First-principles data

compound; space group; method; result
Zr2AuGa; No. 123; r2SCAN; "mean Bader basin volume (Zr) 15.7 Å³; mean Bader basin volume (Au) 25.3 Å³; mean Bader basin volume (Ga) 19.8 Å³"
Y2TiNi4Ge3; No. 115; r2SCAN; "mean Bader basin volume (Y) 15.0 Å³; mean Bader basin volume (Ti) 11.4 Å³; mean Bader basin volume (Ni) 15.7 Å³; mean Bader basin volume (Ge) 18.6 Å³"
Cs2GdYS4; No. 164; r2SCAN+rVV10; "mean Bader basin volume (Cs) 35.1 Å³; mean Bader basin volume (Gd) 16.9 Å³; mean Bader basin volume (Y) 14.8 Å³; mean Bader basin volume (S) 32.4 Å³"
Na2CeCoF8; P2/m; r2SCAN+U; "mean Bader basin volume (Na) 8.0 Å³; mean Bader basin volume (Ce) 14.7 Å³; mean Bader basin volume (Co) 10.4 Å³; mean Bader basin volume (F) 14.1 Å³"
BiMnGeO5; No. 15; r2SCAN+U; "mean Bader basin volume (Bi) 17.5 Å³; mean Bader basin volume (Mn) 8.2 Å³; mean Bader basin volume (Ge) 7.8 Å³; mean Bader basin volume (O) 13.4 Å³"
CrMnB3; Cmcm; r2SCAN; "mean Bader basin volume (Cr) 8.2 Å³; mean Bader basin volume (Mn) 9.1 Å³; mean Bader basin volume (B) 7.6 Å³"
Ba2Ni2In3; No. 12; r2SCAN; "mean Bader basin volume (Ba) 29.2 Å³; mean Bader basin volume (Ni) 19.9 Å³; mean Bader basin volume (In) 27.3 Å³"
BaCrN3; P21/m; r2SCAN; "mean Bader basin volume (Ba) 24.2 Å³; mean Bader basin volume (Cr) 9.1 Å³; mean Bader basin volume (N) 13.9 Å³"
MnFe2Rh3; No. 123; r2SCAN; "mean Bader basin volume (Mn) 10.8 Å³; mean Bader basin volume (Fe) 10.3 Å³; mean Bader basin volume (Rh) 17.0 Å³"
Y3Sc3RuTe2; P-62m; r2SCAN; "mean Bader basin volume (Y) 19.0 Å³; mean Bader basin volume (Sc) 14.8 Å³; mean Bader basin volume (Ru) 42.0 Å³; mean Bader basin volume (Te) 38.9 Å³"
Ba2Ru2As2N; C2/m; r2SCAN; "mean Bader basin volume (Ba) 25.9 Å³; mean Bader basin volume (Ru) 18.8 Å³; mean Bader basin volume (As) 25.2 Å³; mean Bader basin volume (N) 13.2 Å³"
URhGe; No. 62; r2SCAN; "mean Bader basin volume (U) 20.1 Å³; mean Bader basin volume (Rh) 19.5 Å³; mean Bader basin volume (Ge) 17.4 Å³"
Ba2Pt4CuAs3; P-4m2; r2SCAN; "mean Bader basin volume (Ba) 23.3 Å³; mean Bader basin volume (Pt) 22.5 Å³; mean Bader basin volume (Cu) 13.6 Å³; mean Bader basin volume (As) 18.4 Å³"
C11H13Cl2N3OPt; No. 2; r2SCAN+rVV10; "mean Bader basin volume (N) 11.2 Å³; mean Bader basin volume (H) 6.0 Å³; mean Bader basin volume (Pt) 20.4 Å³; mean Bader basin volume (C) 10.3 Å³; mean Bader basin volume (O) 19.4 Å³; mean Bader basin volume (Cl) 30.0 Å³"
BaHfZn4; P6/mmm; r2SCAN; "mean Bader basin volume (Ba) 30.7 Å³; mean Bader basin volume (Hf) 16.0 Å³; mean Bader basin volume (Zn) 21.1 Å³"
KBaNbS4; No. 62; r2SCAN+rVV10; "mean Bader basin volume (K) 22.6 Å³; mean Bader basin volume (Ba) 26.7 Å³; mean Bader basin volume (Nb) 14.1 Å³; mean Bader basin volume (S) 34.1 Å³"